Calculated properties

Crystal	System	Theory	Remark	Coadsorption energy E_coads of both reactant molecules (negative = bound) [eV]
OH-terminated SiO₂(101) (α-cristobalite, single silanols, 4.9 OH nm⁻²)	etch step (*O)2SiF2 + HCl(g) + NH3(g) → (*O)SiClF2 + *OH + NH3(g) (HCl breaking the Si-O back bond, with NH3 as the proton's relay; once the site has reacted with 1 HF), 1.63 nm² cell	r2SCAN+rVV10	not checked against measurements; a proton is already shared or passed in the adsorbed state	-1.99
amorphous Si3N4 with 4.3 NH2 and 4.3 NH per nm²	etch step (*N)2SiF2 + HF(g) + H2O(g) → (*N)SiF3 + *NH + H2O(g) (HF breaking the Si-N back bond, with H2O as the proton's relay; once the site has reacted with 1 HF), at the Si that starts bonded to F at 1.59, F at 1.61, N at 1.73 and N at 1.75 Å, whose 1.73 Å bond breaks, 1.16 nm² cell	r2SCAN+rVV10	not checked against measurements; a proton is already shared or passed in the adsorbed state; one patch of a glass that a learned potential made; one site of one small amorphous model; the surface is metastable, as it has a lower form	-1.33